| Crystal | Space group | Case | Method | Remark | Result |
|---|---|---|---|---|---|
| Si2C | I41/amd | Ge substituting for C, 1 in 10 | PBEsol | - | substitution energy E_sub 0.75 eV |
| Pb7S2Se5 | C2/m | I_S center, 1 in every 6 substituted | HSE06 | - | theoretical largest energy gap near the Fermi level 0.799 eV; theoretical HOMO-LUMO gap 0.000 eV |
| V2Ir3Al | P4/mmm | (110) face, film thickness 5.9 Å | r2SCAN | - | surface energy γ 2.92 J m⁻² |
| In5Sn6 | C2/m | (110) face, film thickness 10.8 Å | HISS | doubtful: the cells may differ in a second way, such as a distortion that only some of them made, so their differences needn't come from the stated change | work function 4.13 eV |